| compound | functional | remark | result |
|---|---|---|---|
| IrPt/amorphous ZrO$_{2}$ interface | r²SCAN with HSE06 band edges | a learned potential made the glass; doubtful | Schottky barrier height for holes 2.87 eV |
| β-gallia-type Al$_{2}$O$_{3}$(100) covered by Al$_{3}$Sc(111) | r²SCAN+rVV10 | this method failed a lab check: a work of adhesion's change between two substrates | W$_{sep}$ 0.440 J/m^2; work of adhesion (lesser of the work of separation and twice the metal surface energy) 0.437 J/m^2; wetting angle 135 deg |
| KO(111) [Cmce] on an In$_{4}$Sn$_{3}$O$_{12}$(001) [P$\bar{1}$] substrate | r²SCAN+rVV10 with HSE06 band edges | - | E$_{v}$(KO) - E$_{v}$(In$_{4}$Sn$_{3}$O$_{12}$) 2.01 eV; E$_{c}$(KO) - E$_{c}$(In$_{4}$Sn$_{3}$O$_{12}$) 3.46 eV |
| Fm-3m YSe(100) on I4/mmm Th2N2Te(102) | r²SCAN+rVV10 | this method failed a lab check: work of separation | W$_{sep}$ 1.01 J/m^2 |